r2SCAN gives CsVO3 in Pbcm, #57 (at 300 K) a median heat-carrier MFP of 2.8 nm and a median relaxation time of heat-carrying phonons of 1.1 ps.

r2SCAN gives NaZr2(PO4)3 in R-3c, #167 (at 300 K) a median heat-carrier MFP of 10 nm and a median relaxation time of heat-carrying phonons of 3.1 ps.

r2SCAN predicts that Na2Ti3O7 in P21/m, #11 (at 300 K) has a median heat-carrier MFP of 2.6 nm and a median relaxation time of heat-carrying phonons of 0.93 ps.